We ran DFT (r2SCAN) on LiAg3In2Cl6 in C2 and found that its theoretical density is 4.293 g/cm³, its mean nearest-neighbor separation is 2.639 Å, its lattice parameter along the a axis is 6.751 Å, its cell length b is 13.66 Å, its c-axis length is 6.789 Å and its cell angle beta (conventional cell) is 107.2 °.

We ran DFT (r2SCAN) on In3PO7 in R3m and found that its theoretical density is 5.293 g/cm³, its mean nearest-neighbor separation is 1.798 Å, its lattice parameter along the a axis is 8.445 Å, its c-axis length is 7.427 Å and its avg. NN distance at the In site (5 neighbors) is 2.128 Å.

We ran DFT (r2SCAN) on LiTeF6 in Fm-3m and found that its theoretical density is 3.300 g/cm³, its mean nearest-neighbor separation is 1.962 Å and its lattice parameter along the a axis is 7.938 Å.

When Ta2Al in P6_3/mmc is calculated with DFT (r2SCAN), the theoretical density is 12.67 g/cm³, the mean nearest-neighbor separation is 2.697 Å, the lattice parameter along the a axis is 4.639 Å, the c-axis length is 5.469 Å and the mean radius of the first coordination shell around the tantalum site is 2.924 Å. When Ta2Al (P42/mnm) is measured, the density is 12.774 g/cm³ (X-ray).

We ran DFT (PBEsol) on CO2 (carbon dioxide) in P4_32_12 and found that its theoretical density is 3.219 g/cm³, its mean nearest-neighbor separation is 1.374 Å, its lattice parameter along the a axis is 4.029 Å, its c-axis length is 5.596 Å and its avg. NN distance at the C site (4 neighbors) is 1.396 Å. Experimentally, CO2 (solid, Pa-3) has a density of 1.565 g/cm³ (193 K).

When Zn3Te2Cl2 in I213 is calculated with DFT (r2SCAN), the theoretical density is 4.718 g/cm³, the mean nearest-neighbor separation is 2.554 Å, the lattice parameter along the a axis is 9.026 Å and the avg. NN distance at the Zn site (4 neighbors) is 2.556 Å.

When TlScTe2 in R3m is calculated with hybrid DFT (HSE06), the theoretical density is 6.547 g/cm³, the mean nearest-neighbor separation is 3.076 Å, the lattice parameter along the a axis is 4.232 Å, the c-axis length is 24.75 Å and the avg. NN distance at the Sc site (6 neighbors) is 2.946 Å.

We ran DFT (r2SCAN) on Rb3Al2GaBi3H3 in R3 and found that its theoretical density is 4.975 g/cm³, its mean nearest-neighbor separation is 2.209 Å, its lattice parameter along the a axis is 7.837 Å, its c-axis length is 19.02 Å, its mean shortest distance from Ga to any other atom is 1.632 Å and its mean shortest distance from Al to any other atom is 1.650 Å.

When Hf2TiSnC4 in P3m1 is calculated with DFT (r2SCAN), the theoretical density is 7.846 g/cm³, the mean nearest-neighbor separation is 2.107 Å, the lattice parameter along the a axis is 3.575 Å, the c-axis length is 10.93 Å and the avg. NN distance at the Sn site (4 neighbors) is 2.210 Å.

When Cs2PbClI2Br3 in Fmm2 is calculated with DFT (r2SCAN), the theoretical density is 4.602 g/cm³, the mean nearest-neighbor separation is 3.019 Å, the lattice parameter along the a axis is 10.81 Å, the cell length b is 11.60 Å, the c-axis length is 11.53 Å and the mean shortest distance from Br to any other atom is 2.756 Å.

We ran DFT (r2SCAN) on In2PTe in P4/mmm and found that its theoretical density is 6.319 g/cm³, its mean nearest-neighbor separation is 2.901 Å, its average distance between Te and its 6 nearest neighbours is 2.944 Å and its average distance between P and its 6 nearest neighbours is 2.944 Å.

We ran DFT (r2SCAN) on BaLu3 in P4/mmm and found that its theoretical density is 7.909 g/cm³, its mean nearest-neighbor separation is 3.451 Å, its lattice parameter along the a axis is 3.567 Å and its avg. NN distance at the Lu site (12 neighbors) is 3.605 Å.

When Zr2C (dizirconium carbide) in P-31m is calculated with DFT (r2SCAN), the theoretical density is 6.324 g/cm³, the mean nearest-neighbor separation is 2.322 Å, the lattice parameter along the a axis is 5.738 Å, the c-axis length is 5.371 Å and the avg. NN distance at the Zr site (3 neighbors) is 2.330 Å.

We ran DFT (r2SCAN) on BeCdSn2Bi4 in I-4 and found that its theoretical density is 7.204 g/cm³, its mean nearest-neighbor separation is 2.691 Å, its lattice parameter along the a axis is 6.474 Å, its c-axis length is 13.14 Å and its mean radius of the first coordination shell around the bismuth site is 2.556 Å.

We ran r2SCAN+D3(BJ) on Bi2Te2Se in Cm and found that its theoretical density is 7.529 g/cm³, its mean nearest-neighbor separation is 3.007 Å, its lattice parameter along the a axis is 20.87 Å, its cell length b is 4.306 Å, its c-axis length is 7.436 Å and its cell angle beta (conventional cell) is 96.73 °. As measured, Bi2Te2Se (kawazulite, R-3m) has a density of 8.08 g/cm³ (calculated from X-ray cell).

When CaCdSn3O8 in Cm is calculated with DFT (r2SCAN), the theoretical density is 5.941 g/cm³, the mean nearest-neighbor separation is 2.090 Å, the lattice parameter along the a axis is 11.19 Å, the cell length b is 6.335 Å, the c-axis length is 5.343 Å and the cell angle beta (conventional cell) is 110.0 °.